When the gas-phase dissociative ionization e⁻ + CF2=CFCH=CH2 → CH2CHCFCF⁺ (rearranged) + F + 2 e⁻ (parent molecule: 1,1,2-trifluoro-1,3-butadiene) is calculated with PBE0-D3(BJ)//ωB97X-D3(BJ), the thermochemical onset at 0 K is 12.28 eV. We ran ωB97M-V//ωB97X-D3(BJ) on the gas-phase dissociative ionization e⁻ + cyclohexanone → C6H9O⁺ (SMILES O=C1[CH]CCCC1) (rearranged) + H + 2 e⁻ and found that its thermochemical onset at 0 K is 11.33 eV. We ran r²SCAN-D4//ωB97X-D3(BJ) on the gas-phase dissociative electron attachment e⁻ + AlMe(NCO) → Al(NCO) + CH3⁻ (remark: not checked against measurements) and found that its thermochemical onset at 0 K is 1.79 eV. When the gas-phase dissociative ionization e⁻ + TiCl3(acac) → TiCl2(acac)⁺ + Cl + 2 e⁻ (acac: acetylacetonato) is calculated with B2GP-PLYP-D3(BJ)//ωB97X-D3(BJ) (remark: not checked against measurements), the thermochemical onset at 0 K is 9.93 eV. When the gas-phase dissociative ionization e⁻ + Os(OH)3 → Os(OH)2 + OH⁺ + 2 e⁻ is calculated with B2GP-PLYP-D3(BJ)//ωB97X-D3(BJ) (remark: not checked against measurements; includes a large, rough spin-orbit shift; a ground state's spin is unsure), the thermochemical onset at 0 K is 16.43 eV. When the gas-phase electron-impact dissociative ionization e + TeO₂(OH) → TeO(OH)⁺ + O + 2e is calculated with PBE0-D3(BJ)//ωB97X-D3(BJ) (remark: not checked against measurements), the thermochemical onset at 0 K is 11.32 eV. When the gas-phase dissociative ionization e⁻ + Mo(allyl)(CO)2 → Mo(allyl)(CO)⁺ + CO + 2 e⁻ is calculated with r²SCAN-D4//ωB97X-D3(BJ) (remark: not checked against measurements; a ground state's spin is unsure), the thermochemical onset at 0 K is 8.69 eV. We ran B2GP-PLYP-D3(BJ)//ωB97X-D3(BJ) on the gas-phase dissociative ionization e⁻ + SiHCl2Br → SiHClBr⁺ + Cl + 2 e⁻ (remark: not checked against measurements) and found that its thermochemical onset at 0 K is 12.27 eV. When the gas-phase dissociative ionization e⁻ + B(SiH3) → B + SiH3⁺ + 2 e⁻ is calculated with PBE0-D3(BJ)//ωB97X-D3(BJ) (remark: not checked against measurements; a structure keeps a stray imaginary mode), the thermochemical onset at 0 K is 10.69 eV. When the gas-phase dissociative electron attachment e⁻ + SbCl2I → SbCl2 + I⁻ is calculated with ωB97M-V//ωB97X-D3(BJ) (remark: not checked against measurements), the thermochemical onset at 0 K is -0.90 eV. We ran r²SCAN-D4//ωB97X-D3(BJ) on the gas-phase dissociative ionization e⁻ + CH2I → CH2 + I⁺ + 2 e⁻ (remark: not checked against measurements) and found that its thermochemical onset at 0 K is 13.15 eV. We ran B2GP-PLYP-D3(BJ)//ωB97X-D3(BJ) on the dissociative attachment process e + MoH(CO) → H⁻ + Mo(CO) in the gas phase (remark: not checked against measurements) and found that its thermochemical onset at 0 K is 2.30 eV. When the gas-phase ion-pair formation e⁻ + RuI(CO) → Ru(CO)⁺ + I⁻ + e⁻ is calculated with PBE0-D3(BJ)//ωB97X-D3(BJ) (remark: not checked against measurements; a ground state's spin is unsure), the thermochemical onset at 0 K is 7.13 eV. When the dissociative attachment process e + CH₂FCl → Cl⁻ + CH₂F in the gas phase is calculated with ωB97M-V//ωB97X-D3(BJ) (remark: not checked against measurements), the thermochemical onset at 0 K is 0.04 eV. When the gas-phase dissociative ionization e⁻ + SiH2I2 → SiHI2 + H⁺ + 2 e⁻ is calculated with ωB97M-V//ωB97X-D3(BJ) (remark: not checked against measurements), the thermochemical onset at 0 K is 17.16 eV. When the gas-phase dissociative ionization e⁻ + In(NH2) → In + NH2⁺ + 2 e⁻ is calculated with CCSD(T)//ωB97X-D3(BJ) (remark: not checked against measurements), the thermochemical onset at 0 K is 14.18 eV. When the gas-phase dissociative electron attachment e⁻ + BEtCl → BCl + C2H5⁻ is calculated with r²SCAN-D4//ωB97X-D3(BJ) (remark: not checked against measurements), the thermochemical onset at 0 K is 3.25 eV. When the gas-phase ion-pair formation e⁻ + Ru(CO)(PMe3) → Ru(CO)⁻ + PMe3⁺ + e⁻ is calculated with r²SCAN-D4//ωB97X-D3(BJ) (remark: not checked against measurements; a ground state's spin is unsure), the thermochemical onset at 0 K is 8.25 eV. When the gas-phase ion-pair formation e⁻ + ZrCl2(NH2)2 → ZrCl2(NH2)⁺ + NH2⁻ + e⁻ is calculated with ωB97M-V//ωB97X-D3(BJ) (remark: not checked against measurements), the thermochemical onset at 0 K is 10.70 eV. We ran CCSD(T)//ωB97X-D3(BJ) on the gas-phase dissociative electron attachment e⁻ + RhO(OH) → Rh(OH) + O⁻ (remark: not checked against measurements; some of this molecule's thresholds have a large triples correction) and found that its thermochemical onset at 0 K is 2.94 eV. We ran r²SCAN-D4//ωB97X-D3(BJ) on gas-phase HfCl(NH₂)₂⁺ production via e⁻ + HfCl(NH₂)₃ → HfCl(NH₂)₂⁺ + NH₂ + 2e⁻ (remark: not checked against measurements) and found that its thermochemical onset at 0 K is 10.89 eV. When dissociative electron ionisation of isolated AlH₃(C₂H₄) (products: AlH₃, C₂H₄⁺, 2 e⁻) is calculated with ωB97M-V//ωB97X-D3(BJ) (remark: not checked against measurements), the thermochemical onset at 0 K is 10.67 eV. We ran ωB97M-V//ωB97X-D3(BJ) on the dissociative attachment process e + ZrF₃Cl → Cl⁻ + ZrF₃ in the gas phase (remark: not checked against measurements) and found that its thermochemical onset at 0 K is 1.50 eV. When the gas-phase dissociative electron attachment e⁻ + CFCl2Br → CFCl2⁻ + Br is calculated with r²SCAN-D4//ωB97X-D3(BJ) (remark: not checked against measurements), the thermochemical onset at 0 K is 0.46 eV.